DFT results

## decomposition of Al(CH$_{3}$)$_{3}$* to Al(CH$_{3}$)$_{2}$* + CH$_{3}$* on CH$_{3}$-covered Al/Ni-terminated NiAl(110) at 7.5 CH$_{3}$/nm², 0.94 nm² cell
rev-vdW-DF2 results
remark: this method missed its lab check on clean surfaces' barriers; the layer rearranges into a higher form than its reference, and a lower one may exist; an adsorbed state may be short-lived; the layer rearranges into a lower form than its reference; the layer has a lower arrangement that the search missed; the barrier may be too high, as the path starts above the reactants' lowest state; the saddle has no imaginary mode on a rigid slab
reverse activation barrier from the separately adsorbed products: 0.88 eV